DFT results

| Compound | Space group | Case | Theory | Remark | Result |
|---|---|---|---|---|---|
| hexagonal La3CuSiS7 | P6_3 | F_S, 6c site (0.12, 0.59, 0.28) | r2SCAN with HSE06 band edges | - | E(+/−) - E_VBM 2.27 eV; E_CBM - E(+/−) 0.40 eV |
| perovskite BiRhO3 | - | V_O, 8d: 0.19, 0.54, 0.67 | DD-RSH-CAM | - | acceptor ionization energy (0/−) 0.74 eV; E_CBM - E(0/−) 1.15 eV |
| Sn2P2Se6 | P21/c | I on Se's site, site 4e at 0.1 0.19 0.94 | HSE06 hybrid DFT | - | E(+/−) - E_VBM 1.18 eV; E_CBM - E(+/−) 0.54 eV |
| monoclinic gallium oxide | - | C_O-Fe_Ga complex | HSE06 hybrid DFT | the host may rearrange around C_O–Fe_Ga(+6); C_O–Fe_Ga(+6) may not be converged; the host may rearrange around C_O–Fe_Ga(+5); C_O–Fe_Ga(+5) may not be converged | E(6+/5+) - E_VBM 1.48 eV; E_CBM - E(6+/5+) 2.70 eV |